First-principles data

HSE06 hybrid DFT predicts that (Cl_Se–V_Se) pair, both in one Se plane, in free-standing trigonal-prismatic (2H) monolayer MoSe2 (remark: not checked against measurements) has a binding energy of the complex (> 0 is attractive) for neutral pair from neutral constituents of 0.61 eV.
r2SCAN with HSE06 band edges + a polaron self-interaction correction predicts that a copper-for-indium substitution (CuIn) in ordered In0.5Al0.5P (space group P-4m2) (remark: such peaks were too low in GaN; this method missed its lab check on levels) has a peak photon energy emitted if electron capture by the -1 charge state is radiative of 0.89 eV.
optB88-vdW//rev-vdW-DF2 predicts that the reaction CHCO* → CH* + CO* on Al/Ru-terminated RuAl(110) (remark: not checked against measurements) has a Δ_rE for separately adsorbed species of -1.24 eV.
r2SCAN meta-GGA predicts that an In atom (bonded to 5 O and 1 H; to 6 O without the defect; 2.09 Å from the defect) at an O vacancy holding two H (charge +2; as one H on metal and a hydroxyl; the missing O was bonded to 3 In and 1 Zn; nearest metals In at 2.2 Å, In at 2.4 Å, Zn at 2.5 Å, In at 3.1 Å and In at 3.2 Å) in amorphous phase of In-Ga-Zn-O with 1:3:6 cation stoichiometry (remark: not checked against measurements; a learned potential made the glass; without the cell's charged background, about 0.2 eV higher per unit of positive charge; with the core hole its sign may differ) has an initial-state In 1s core-level binding energy shift relative to the In average in the defect-free film of 0.55 eV and an initial-state contribution to the In 1s binding energy shift, referenced to the same atom with no defect present of 0.53 eV.
r2SCAN meta-GGA predicts that dissolved Bi in TaSi2 (space group P6222) (rich limits set by the pure elements or spontaneous vacancies, ignoring other compounds) (remark: this method missed its lab check) has an activation energy for Si-vacancy-mediated diffusion at equilibrium under Ta-rich conditions, referenced to the most stable site of 1.78 eV and an activation energy for Si-vacancy-mediated diffusion at equilibrium under Si-rich conditions, referenced to the most stable site of 2.47 eV.
HSE06 on r2SCAN geometries gives a Zn atom (bonded to 4 O; 3.99 Å from the defect) at an O vacancy (charge 0; the missing O was bonded to 2 In and 1 Zn; nearest metals In at 1.5 Å, In at 1.9 Å, Zn at 2.1 Å, Zn at 3.6 Å and In at 3.6 Å) in amorphous In-Zn-O with In:Zn = 2:1 (remark: such values missed their lab check; a learned potential made the glass; includes a lasting rearrangement of the glass) an electric quadrupole interaction constant C_Q(⁶⁷Zn) of 33.0 MHz.
r2SCAN meta-GGA gives Ge-doped BP (F-43m, 3.12% of P sites substituted, 1.3×10²¹ cm⁻³) (periodically repeated neutral dopants, lattice constants fixed at the undoped r2SCAN values, no SOC) (remark: the same calculation in HSE06 missed its lab check) an optical m* (undoped host, RBA, same hole density p) of 0.416 m₀ and an unscreened plasmon energy of the undoped host at matched hole density in the rigid-band approximation (RBA) of 2.11 eV.
r2SCAN+rVV10 with PBEsol's Born charges and ε∞ predicts that B1 MgO with 6 substitutional Be on the Mg sublattice per 16-formula-unit supercell (most favorable arrangement found, cell and ions relaxed, space group P1, pseudo-cubic axes with a ≤ b ≤ c, monodomain fixed-strain response at 0 K) (remark: this method missed its lab check; the rock-salt cell is probably only metastable; the rock-salt cell is far from its ideal form; r2SCAN+rVV10 misses the rise in permittivity seen in real (Be,Mg)O films) has a max. principal static k-value of 22.0.
RPBE ΔSCF on r2SCAN+rVV10 geometries predicts that a surface W atom (bonded to O and 10 W, and to O of the adsorbate; 1.2 Å below the adsorbate-free surface's top heavy atom) beside the adsorbed product of the step H2O → OH* + H* (H2O dissociates at a bond to H) on p(2×1)-O/W(110) (0.5 ML, threefold hollow) (θ = 0.88 nm⁻²) (remark: its lab check passed, but had no case like this; the product may have lower forms) has a W 4f7/2 core-level binding energy relative to E_F (calibrated against one experimental peak) of 31.71 eV and an E_B(W 4f7/2) − E_B(substrate W 4f7/2) of 0.31 eV.
r2SCAN+rVV10 predicts that the band of the Hf-O stretch of O bonded to Hf and Mg (mixed with the Mg-O stretch of O bonded to Hf and Mg; one mode per cell) at the reacting site after the step Mg-O-H* + HfCl4 → Mg-O-HfCl3* + HCl (earlier: MgCp2 binds at O-H and loses Cp as CpH, then H2O replaces the grafted group's Cp with OH, releasing CpH) on α-cristobalite SiO2(101) slab bearing 4.9 single silanols (≡Si-OH) per square nanometer of surface (A_cell = 1.6 nm²) (remark: the product may have lower forms) has a mean bond length ⟨r⟩ of the stretching bonds of 1.826 angstrom, a bond-parallel Cartesian force constant k_∥ between the two bonded atoms of 36.3 eV/Å² and a band composition (share of the assigned motion) of 47 %.
r2SCAN ΔSCF predicts that an O atom (of a hydroxyl; neighbours Ga at 1.92 Å (which has 5 O), In at 2.12 Å (5 O); H at 0.968 Å; 0.97 Å from the defect) at an O vacancy holding two H (charge +2; as one H on metal and a hydroxyl; the missing O was bonded to 3 Ga; nearest metals Ga at 1.9 Å, Ga at 1.9 Å, Ga at 3.1 Å, Ga at 3.8 Å and Ga at 3.9 Å) in amorphous In-Ga-O with In:Ga = 1:5 (remark: a learned potential made the glass; without the cell's charged background, about 0.2 eV higher per unit of positive charge) has an O 1s core-level shift (CLS) from the mean O binding energy in the pristine film of 1.95 eV.
HSE06 on r2SCAN+rVV10 geometries predicts that non-polar orthorhombic Hf0.5Zr0.5O2 (space group Pbcn) co-doped with 3.12 cat.% Ge and 3.12 cat.% Ce (stress-free, Hf15Zr15GeCeO64 SQS supercell, one configuration) (remark: not checked against measurements) has an E_HOMO − E_HOMO(polar Pca2_1 phase), anion-aligned of -0.32 eV and a conduction band edge relative to that of the polar Pca21 phase, with levels aligned at the anions of 0.00 eV.
harmonic transition-state theory on optB88-vdW//rev-vdW-DF2 gives H loss from SiH3N(C(CH3)(NCH(CH3)2))(CH(CH3)2)* to give SiH2N(C(CH3)(NCH(CH3)2))(CH(CH3)2)* + H* on CoSi(100) (Co/Si-terminated) (remark: the same calculation in rev-vdW-DF2 missed its lab check on barriers; a lower, chelated state may have been missed; it probably has a faster way to split) a log10 of the forward rate constant in s⁻¹ at 200 °C of 8.6, a log10 of the forward rate constant in s⁻¹ at 300 °C of 9.5 and a log10 of the forward rate constant in s⁻¹ at 400 °C of 10.1.
r2SCAN meta-GGA gives interstitial nitrogen (N_i) diffusion in zircon-type HfSiO4 (path: the lowest for long-range travel, charge +3) (remark: not checked against measurements) a diffusion energy barrier of 2.42 eV, an activation volume for migration (positive when the barrier increases with pressure) of 1.9 Å^3, a biaxial strain sensitivity of the activation energy for migration, (001) plane, tension positive of 15 meV/%, a minimum strain derivative of the migration barrier over orientations, uniaxial stress along [100] (tensile strain positive) of -35 meV/% and a highest change in migration barrier per unit tensile strain over all orientations, uniaxial stress along [100] of 50 meV/%.
RPBE on r2SCAN geometries gives a rhodium-for-oxygen substitution (RhO) in iridium oxide (IrO2) (space group P4_2/mnm) (chemical-potential range limited by precipitation of the pure elements or by vacancies forming spontaneously, without other compounds as competing phases) (remark: not checked against measurements) a heat of solution of bulk rhodium at the Ir-rich limit of 4.73 eV and a heat of solution of bulk rhodium at the O-rich limit of 5.65 eV.
DD-r2SCAN gives As on Ga's site next to Cu on Ga's site in zinc-blende GaAs (space group F-43m) (in its lowest form at each charge) a trap level E_t − E_v (0/-) of 0.96 eV, a rate of change with pressure of E_T − E_V for the (0/-1) level of 23 meV/GPa and a pressure coefficient of E_C − ε(0/-1) of 91 meV/GPa.
r2SCAN on HSE06 geometries predicts that the silicon-manganese pair (SiGa–MnGa) in hexagonal GaN (charge state +1, S = 2, approximately Cs symmetry) has a net unpaired spin on all gallium atoms combined of 0.11 electrons, a net unpaired spin on all manganese atoms combined of 3.74 electrons, a net unpaired spin on all nitrogen atoms combined of 0.14 electrons and a net unpaired spin on all silicon atoms combined of 0.01 electrons.
HSE06 ΔSCF on r2SCAN+rVV10 geometries gives a C atom (in CH3Al; bonded to 3 H and Al) of reacted AlMe3 (split into CH3Al (on O), CH3 (on O) and CH3CuO (with CuO from the slab, with no bond to the surface)) on clean Cu2O(111) surface (θ = 0.81 nm⁻²) (remark: its lab check passed, but had no case like this; another termination may be more stable; the surface is metastable, as it has a lower form; includes a rearrangement of the slab; other products may be lower) a C 1s core-level binding energy (CLBE, from the surface's pre-adsorption vacuum level, aligned to one measured peak) of 288.87 eV.
DFT-LDA predicts that polar orthorhombic (Pca21) HfO2 with Pr on 18.8% of the cation sites and compensating vacancies on 4.69% of the O sites (stress-free, one quasi-random Hf26Pr6O61 cell, single domain, axis 1 the long one and 3 along the polarization as counted from fluorite) (remark: not checked against measurements; the polar phase is strongly distorted) has a stiffness matrix element C44 of 79 GPa, a stiffness matrix element C55 of 74 GPa and a stiffness matrix element C66 of 93 GPa.
DFT (PBEsol) gives the band of the Mo-O stretch of OH bonded to two La and Mo (one mode per cell) at the reacting site after the step O-H* + MoO2Cl2 → O-MoO2Cl* + HCl on hydroxylated hexagonal La2O3(0001), with 10.0 OH per nm² (1.2 nm² cell) (remark: not checked against measurements; one of several forms of this termination; the product may have lower forms) an integrated IR absorption intensity per cell, polarised along the surface normal of 0.7 km/mol.
DD-RSH-CAM gives a bismuth-for-magnesium substitution (BiMg) in ordered Mg0.25Zn0.75Se (space group P-43m) (ordered alloy) (remark: spin-orbit coupling matters here, and is left out; a lower state may be missing) a trap level E_t − E_v (+/0) of 2.64 eV, a trap depth E_c − E_t (+/0) of 0.73 eV, a trap level E_t − E_v (0/-) of 3.13 eV and a trap depth E_c − E_t (0/-) of 0.25 eV.
LAK on r2SCAN geometries predicts that an O atom (bonded to 2 In, 1 Ga and 1 Zn; 3.35 Å from the defect) at interstitial H (charge +1; as a hydroxyl; nearest metals Zn at 2.5 Å, In at 2.7 Å, Zn at 2.7 Å, In at 2.8 Å and Ga at 3.1 Å) in amorphous In-Ga-Zn oxide (In:Ga:Zn = 2:3:1) (remark: such values missed their lab check; a learned potential made the glass; includes a lasting rearrangement of the glass) has a ¹⁷O quadrupolar coupling constant C_Q of 1.53 MHz.
collision-limit rate theory on ωB97M-V//ωB97X-D3(BJ) gives the gas-phase protolysis Co(tmeda)Cl2 + CH3CH(CH3)OH → Co(CH3CH(CH3)O)(tmeda)Cl + HCl (tmeda: tetramethylethylenediamine) (remark: this method missed its lab check on rates; no saddle was found, and the real rate may be far lower) a log10 of an upper bound on the fraction of collisions that lead to reaction at 100 °C in the high-pressure limit of -14.2, a log10 of an upper bound on the fraction of collisions that lead to reaction at 200 °C in the high-pressure limit of -11.7, a log10 of an upper bound on the fraction of collisions that lead to reaction at 300 °C in the high-pressure limit of -10.0 and a log10 of an upper bound on the fraction of collisions that lead to reaction at 400 °C in the high-pressure limit of -8.9.
RPBE//rev-vdW-DF2 gives the surface reaction Al(CH3)3(ads) + MoCl5(ads) → Al(CH3)3Cl(ads) + MoCl4(ads) on Mo(111) (remark: only an estimate, as no saddle converged; further bonds break past the saddle; the top lies below the separated reactants or products) an activation energy relative to the separately adsorbed reactants of 0.49 eV.